Computed values

compound	space group	method	result
K3Cr(OH)6	R-3c, no. 167	r2SCAN+U	E_hull 0.0 meV/atom; volumetric mass density 2.49 g/cm³
PtS2Cl8	P21/c, no. 14	r2SCAN+rVV10 shifted to the HSE06 gap	E_onset (direct absorption, α = 1/μm) 3.01 eV; calculated E_onset − Eg 0.04 eV; E_onset (direct absorption, α = 10/μm) 3.11 eV; α_direct at λ = 589 nm 0.00 per μm; ideal solar conversion efficiency of a 0.5 micron thick PV cell without phonon-assisted absorption 4.4 %